- CH3 on α-cristobalite SiO2(101) with 2.4 trimethylsiloxy and 2.4 OH groups per nm², associative (non-dissociative) adsorption at 0.61 nm⁻²: r2SCAN+rVV10 (remark: not checked against measurements; distant slab atoms move, so it may depend on the cell's size; one of several forms of this termination; at best metastable, as a reacted form is lower in r2SCAN+rVV10) E_slab+ads − E_slab − E_ads,free -0.25 eV